Calculated properties

With r2SCAN meta-GGA, we obtain for IrRhPt10 (C2/m, No. 12) a DOS within ~0.4 eV of E_F of 1.445 states/eV per atom, a highest Γ-point phonon frequency of the simulation cell of 204.2 1/cm and an excess enthalpy over a mechanical mixture of Cmmm RhPt5 and Cmmm IrPt5 of -1.986 meV atom⁻¹.